Calculated properties

Q: What does r2SCAN+rVV10 give for Pnma YF3(010) on Pm-3m RuAl(100) (remark: an idealized interface; this method failed its lab check)?
A: The inverse interface capacitance (electronic response only) is 0.7 m²/F and the extra SiO₂-equivalent thickness with electronic screening only is 0.2 Å.

Task: estimate the r2SCAN+rVV10 result for monoclinic ZrO₂(111̄) on a body-centered cubic Nb(100) substrate (remark: an idealized interface; this method failed its lab check).
Answer: inverse interface capacitance (electronic response only) -3.4 m²/F and extra SiO₂-equivalent thickness with electronic screening only -1.2 Å

Task: estimate the r2SCAN+rVV10 result for tetragonal BaTiO₃(210) (distorted by relaxation) on a cubic RuAl(110) substrate (remark: an idealized interface; this method failed its lab check).
Answer: inverse interface capacitance (electronic response only) -1.4 m²/F and extra SiO₂-equivalent thickness with electronic screening only -0.5 Å

Q: What does r2SCAN+rVV10 give for ferroelectric orthorhombic HfO₂(100) on a tetragonal MoO₂(001) substrate (remark: an idealized interface; this method failed its lab check)?
A: The inverse interface capacitance (electronic response only) is 4.0 m²/F and the extra SiO₂-equivalent thickness with electronic screening only is 1.4 Å.